{"formula": "Ta diffusion along the coincident-site Ru(0001)/TiN(111) heterointerface (Ti-terminated TiN)", "case": "16:13 coincidence cell, rotation angle 13.9°, TiN strained by 0.3% and 0.3%", "xc": "PBEsol", "remark": "the same calculation in r2SCAN missed its lab check; an idealized interface", "energy of Ta in the substitutional position above its ground-state configuration there [eV]": 0.00, "relative energy of the substitutional Ta–vacancy pair on Ru sites, referenced to the most stable Ta state there [eV]": 1.74}